r²SCAN+rVV10 predicts that a surface O atom (bonded to 3 Hf, and to Si of the adsorbate; 1.4 Å below the adsorbate-free surface's top heavy atom) beside intact adsorbed SiH2(NMe2)2 on hydroxylated monoclinic HfO2(-111), with 2.3 terminal OH and 2.3 bridging OH per nm² (coverage 0.76 per nm²) (remark: a bond of the surface opens) has a length of the shortest oxygen–hafnium bond of 2.21 angstrom, a largest bond length d(O–Hf) of 2.32 angstrom and a d(O–Si_ads) of 1.72 angstrom.